TiN (Fm-3m), in the ZrN lattice by DFT-PBE => nearest-neighbor distance averaged over all atoms 2.300 Å, average distance from the Ti site to its 6 nearest neighbors 2.300 Å